First-principles data

AsVO4 (space group I41/amd) by HSE06 => theoretical smallest direct gap 2.493 eV, hole mass (harmonic mean over directions) 0.550 m_e
ordered PbSe₀.₅Te₀.₂₅S₀.₂₅ (space group Cm) by GFN1-xTB (tight binding) => shear modulus (Hill average) 22.09 GPa, Young's modulus (Hill average) 60.71 GPa, highest zone-centre vibration of the computed cell 249.5 cm⁻¹, Poisson's ratio (Hill average) 0.374, longitudinal speed of sound in a polycrystal 3.479 km/s, transverse speed of sound in a polycrystal 1.559 km/s
YIr₂Zn (space group R3m) by PET-OMat-S (machine-learned potential) => bulk modulus 120 GPa
MgIr2Sn2 (space group P-3m1), -1.5% biaxial strain in the (11-20) plane by PET-OMat-S (machine-learned potential) => lowest optical phonon at the zone centre (negative if imaginary) 71.82 cm⁻¹
FeCo₃Pd₂ (space group P2/m), on the lattice of FeCo3Ni2 by PBEsol => lowest optical phonon at the zone centre (negative if imaginary) 111.1 cm⁻¹
Mg₆RhIn₂ (space group P6̄2m) by PBEsol+DMFT => largest lasting moment of a d shell in the paramagnet 0.027 μB, largest instantaneous moment of a d shell 0.916 μB, mass enhancement of the quasiparticles 1.012
Rb₂CaThO₄ (space group P2/m), +3.6% biaxial strain in the (010) plane by r2SCAN => lowest optical phonon at the zone centre (negative if imaginary) 32.39 cm⁻¹, mean electronic relative permittivity 3.283, long-wavelength refractive index (mean over directions) 1.812
2H-tantalum disulfide, +3% uniaxial strain along [1-100] by HSE06+D3(BJ) => lowest optical phonon at the zone centre (negative if imaginary) 33.82 cm⁻¹
LiYTe₂ (space group P4/mmm) by HSE06 => theoretical band gap 0.49 eV
ZrTa₃Nb₄ (space group P4/mmm) by HSE06 => theoretical band gap 0.00 eV
IrPdCuAl (space group F4̄3m), +0.5% uniaxial strain along [110] by PBEsol => theoretical band gap 0.00 eV
ordered MgSe₀.₅Te₀.₅ (space group P3m1), +2.25% shear strain between [0001] and [1-100] by PBEsol => energy relative to the unstrained cell 0.524 meV/atom, shear stress 0.251 GPa
B19 VPt (space group Pmma), -0.8% uniaxial strain along [010] by HSE06 (remark: without LO-TO splitting) => highest zone-center phonon 257 cm-1
Pb2SnSe2Te (space group P3m1) by HSE06 => volume 30.3 Å³/atom
NbW (space group Fd3̄m), -2% uniaxial strain along [001] by PET-OMat-S (machine-learned potential) => energy relative to the unstrained cell 4.840 meV/atom, uniaxial stress, positive in tension -4.618 GPa
ZnGa2PbN4 (space group Pmm2) by PBEsol => lowest optical phonon at the zone centre (negative if imaginary) 89.06 cm⁻¹, mean lattice thermal conductivity at 300 K 36.06 W/(m K), mean lattice thermal conductivity at 300 K with a single isotope of each element 39.27 W/(m K)
InGa₂P₂Sb (space group Imm2) by PBEsol => formation energy -0.19 eV/atom
titanium dioxide (space group I4/mmm) by PBEsol => formation energy -3.02 eV/atom [observed: TiO2 (phase not stated): formation enthalpy = -939.7 kJ/mol (298.15 K)]
LiLuPtSn (space group F4̄3m) by SG4 => volume 17.7 Å³/atom
CsNa₂SbSe₄ (space group I4̄2m) by r2SCAN+SOC => hole mass (harmonic mean over directions) 1.683 m_e
Sb2Al3P5 (space group I-4m2), at 3 GPa by r2SCAN => density of states within about 0.2 eV of the Fermi level 0.134 states/eV per atom
AlGa3P2N2 (space group I4/mmm) by HSE06 => density of states within about 0.4 eV of the Fermi level 0.250 states/eV per atom, highest zone-centre vibration of the computed cell 450.6 cm⁻¹
YPd2Cd (space group P63/mmc), at 9 GPa by r2SCAN (remark: without LO-TO splitting) => highest zone-center phonon 200 cm-1
Cu₇Co (space group Fm3̄m) by HSE06 (remark: not the ground state; without LO-TO splitting) => highest zone-center phonon 247 cm-1
Ti₂Zn₃Ga (space group Pmm2) by r2SCAN => density 6.685 g/cm³, mean distance to the nearest neighbour 2.553 Å, lattice constant a 2.923 Å, lattice constant b 4.216 Å, lattice constant c 7.287 Å, mean distance from the Ti site to its 14 nearest neighbours 2.850 Å
In₃Ga₂AlP₆ (space group Pmm2) by r2SCAN => density 4.205 g/cm³, mean distance to the nearest neighbour 2.436 Å, lattice constant a 4.009 Å, lattice constant b 4.009 Å, lattice constant c 17.12 Å, mean distance from the P site to its 4 nearest neighbours 2.462 Å
Ti₄TaCo₃ (space group P4/mmm) by r2SCAN (remark: doubtful: a missing or small moment may come from starting with too little spin, or none) => formation energy -0.21 eV/atom
RbYLuF₇ (space group Amm2) by HSE12 => theoretical smallest direct gap 9.356 eV
BaVN₃ (space group Cmcm), at 16 GPa by PBEsol+DMFT => largest lasting moment of a d shell in the paramagnet 0.071 μB, largest instantaneous moment of a d shell 1.625 μB
TaWCN (space group Pm) by r2SCAN => density of states within about 0.2 eV of the Fermi level 0.059 states/eV per atom
AlB₂As₃ (space group I4̄m2), at 10 GPa by PET-OMat-S (machine-learned potential) => mean lattice thermal conductivity at 300 K 86.31 W/(m K), lattice thermal conductivity across the c axis at 300 K 104.5 W/(m K), lattice thermal conductivity along the c axis at 300 K 49.87 W/(m K), mean lattice thermal conductivity at 300 K with a single isotope of each element 87.56 W/(m K)
RbPtO₆Cl (space group P312), +0.5% uniaxial strain along [0001] by optB88-vdW => volume 15.1 Å³/atom